Crystal & Symmetry & System & Method & Remark & Result \\
\hline
WSeTe & - & sheet, +1% uniaxial strain along a shortest lattice vector, other dimensions held & PET-MAD-S 1.6 (machine-learned potential) & - & strain-induced change in total energy 0.805 meV/atom; 2D uniaxial stress σ (positive in tension) 0.753 N/m \\
Al2 As2 Ga2 P1 Sb1 & #39 & under biaxial strain of -4.5% in the (010) plane, other dimensions fixed & MACE-MPA-0 (machine-learned potential) & - & strain-induced change in total energy 56.74 meV/atom; mean in-plane stress (negative in compression) -9.201 GPa \\
cadmium gallium oxide Cd$_3$Ga$_2$O$_6$ & #160 & uniaxial [11$\bar{2}$0] strain of +3%, laterally clamped & GGA-PBE & - & strain-induced change in total energy 4.779 meV/atom; uniaxial stress σ (positive in tension) 3.593 GPa \\
titanium tin selenide TiSnSe$_4$ & - & free-standing 2D crystal, both in-plane lattice constants changed by +4.8% & LDA & - & strain-induced change in total energy 41.43 meV/atom; mean in-plane 2D stress (positive = tensile) 3.154 N/m \\
Ga2Al3NP4 & Cm & -1% biaxial strain in the (100) plane & GFN1-xTB (tight binding) & - & strain-induced change in total energy 1.816 meV/atom; mean in-plane stress (negative in compression) -1.494 GPa \\
intermetallic Zr$_2$Ti$_2$CoPt & #12 & under biaxial strain of -2% in the (100) plane & PET-OMat-S (machine-learned potential) & - & strain-induced change in total energy 9.003 meV/atom; mean in-plane stress (negative in compression) -4.293 GPa \\
C4 Ge1 Si3 & #156 & under biaxial strain of -1.5% in the (0001) plane & PET-OMat-S (machine-learned potential) & - & strain-induced change in total energy 8.485 meV/atom; mean in-plane stress (negative in compression) -8.579 GPa \\
WC-type niobium mononitride & #187 & under biaxial strain of +2.4% in the (10$\bar{1}$0) plane & PET-OMat-S (machine-learned potential) & - & strain-induced change in total energy 27.15 meV/atom; mean in-plane stress (negative in compression) 15.49 GPa \\
intermetallic Cu$_6$InBi & #25 & under biaxial strain of +2.4% in the (001) plane & PET-OMat-S (machine-learned potential) & - & strain-induced change in total energy 5.529 meV/atom; mean in-plane stress (negative in compression) 2.293 GPa \\
S2 Se3 Te3 Zn8 & #6 & under biaxial strain of -3% in the (001) plane & CHGNet 0.3.0+D3(BJ) (machine-learned potential) & - & strain-induced change in total energy 9.434 meV/atom; mean in-plane stress (negative in compression) -2.138 GPa \\
Ti2Pd3 & Cmcm & +2.4% shear strain between [010] and [001] & SevenNet-l3i5 (machine-learned potential) & - & strain-induced change in total energy -0.043 meV/atom; shear stress τ -0.043 GPa \\
CuPt-ordered InGaSb$_2$ & #160 & under biaxial strain of +2% in the (0001) plane & LDA & - & strain-induced change in total energy 7.539 meV/atom; mean in-plane stress (negative in compression) 1.900 GPa \\
niobium zirconium oxide Nb$_3$ZrO$_8$ & #121 & under biaxial strain of -1.5% in the (110) plane & MACE-MPA-0 (machine-learned potential) & - & strain-induced change in total energy -3.899 meV/atom; mean in-plane stress (negative in compression) -0.254 GPa \\
strontium titanium tin oxide Sr$_2$TiSnO$_6$ & #123 & -0.5% uniaxial strain parallel to [100] & MACE-MPA-0 (machine-learned potential) & - & strain-induced change in total energy 0.237 meV/atom; uniaxial stress σ (positive in tension) -1.177 GPa \\
intermetallic MnFePt$_6$ & #123 & under biaxial strain of +1.6% in the (100) plane & PET-OMat-S (machine-learned potential) & - & strain-induced change in total energy 5.073 meV/atom; mean in-plane stress (negative in compression) 3.312 GPa \\
ScLuO3 & P3m1 & +2.4% biaxial strain in the (0001) plane & GGA-PBE & doubtful & strain-induced change in total energy 11.77 meV/atom \\
rocksalt aluminium nitride & - & under biaxial strain of -4.5% in the (110) plane & r²SCAN & - & strain-induced change in total energy 83.43 meV/atom; mean in-plane stress (negative in compression) -38.26 GPa \\
wurtzite magnesium sulphide & - & under biaxial strain of +1.6% in the (0001) plane & GGA-PBEsol & - & strain-induced change in total energy 2.925 meV/atom; mean in-plane stress (negative in compression) 1.273 GPa \\
rhombohedral LaGaO3 & R-3c & -1.2% biaxial strain in the (0001) plane & GGA-PBE & - & strain-induced change in total energy 4.084 meV/atom; mean in-plane stress (negative in compression) -4.279 GPa \\
gallium aluminum oxide Ga$_3$AlO$_6$ & #8 & +0.75% uniaxial strain parallel to [001] & MACE-MPA-0 (machine-learned potential) & - & strain-induced change in total energy 0.417 meV/atom; uniaxial stress σ (positive in tension) 1.668 GPa \\
TaNb5N6 & Pmm2 & +0.5% biaxial strain in the (100) plane & GGA-PBEsol & - & strain-induced change in total energy 0.853 meV/atom; mean in-plane stress (negative in compression) 3.334 GPa \\
CaRh2O4 & Fd-3m & +4.5% shear strain between [001] and [110] & PET-OMat-S+D3(BJ) (machine-learned potential) & - & strain-induced change in total energy 3.879 meV/atom; shear stress τ 2.442 GPa \\
Mg4SeTe3 & P-4m2 & -0.75% biaxial strain in the (100) plane & GGA-PBEsol & - & strain-induced change in total energy 0.662 meV/atom; mean in-plane stress (negative in compression) -0.432 GPa \\
mercury zinc sulfide HgZn$_3$S$_4$ & #115 & under biaxial strain of +2.4% in the (001) plane, other dimensions fixed & r²SCAN & - & strain-induced change in total energy 11.17 meV/atom; mean in-plane stress (negative in compression) 3.365 GPa \\